DFT results

[DFT-PBEsol] RbN₃ (rubidium azide) in No. 123: harmonic mean of the directional hole effective masses = 2.077 mₑ, Voigt–Reuss–Hill shear modulus = 6.04 GPa, Young's modulus E in the Hill approximation = 16.51 GPa, elastic tensor component C11 = 33.71 GPa, elastic tensor component C12 = 7.10 GPa